{"compound": "AgAu3O4", "space_group": "P-1", "system": "P-1 order with 46% unlike pairs", "method": "PBEsol", "ΔHf [eV atom⁻¹]": -0.08}
{"compound": "orthorhombic PbHg₂SnS₄", "space_group": "Pmmm", "method": "PET-MAD-S 1.6 (machine-learned potential)", "ΔHf [eV atom⁻¹]": -0.32}
{"compound": "tetragonal Ca₂MgNi₄Al₃", "space_group": "P4̄m2", "method": "PBEsol", "ΔHf [eV atom⁻¹]": -0.32}
{"compound": "Mn3As", "space_group": "Pm-3n", "method": "r2SCAN", "remark": "doubtful", "ΔHf [eV atom⁻¹]": -0.04}
{"compound": "tetragonal Mn₂FeIr₂CoGa₂", "space_group": "P4̄m2", "method": "r2SCAN", "remark": "doubtful", "ΔHf [eV atom⁻¹]": -0.33}
{"compound": "tetragonal Sr₂Ca₂Sb₂S", "space_group": "I4/mmm", "method": "PET-OMAD-S (machine-learned potential)", "ΔHf [eV atom⁻¹]": -1.37}
{"compound": "orthorhombic ordered Ga₀.₅Al₀.₅Bi", "space_group": "Pmm2", "method": "PBEsol", "ΔHf [eV atom⁻¹]": 0.09}
{"compound": "orthorhombic BaSrHfS₄", "space_group": "Cmmm", "method": "HSE06", "ΔHf [eV atom⁻¹]": -2.07}
{"compound": "monoclinic Cu₄ZnSn", "space_group": "C2/m", "method": "PBEsol", "ΔHf [eV atom⁻¹]": 0.00}
{"compound": "rhombohedral CaSbO₃", "space_group": "R3̄", "method": "HSE06", "remark": "doubtful: it includes the strain energy of another functional's geometry", "ΔHf [eV atom⁻¹]": -2.05}
{"compound": "orthorhombic YRu₂GaC", "space_group": "Cmcm", "method": "PET-OMat-S (machine-learned potential)", "ΔHf [eV atom⁻¹]": -0.41}
{"compound": "monoclinic InSbSe₃", "space_group": "Cc", "method": "LDA", "remark": "doubtful: it includes the strain energy of another functional's geometry", "ΔHf [eV atom⁻¹]": -0.29}